First-principles data

When Te(i)⁰ in ordered ZnSe0.75Te0.25 [I-42m, no. 121] (32-atom supercell, referenced to the pure elements) is calculated with DFT (r2SCAN), the formation energy is 3.0 eV.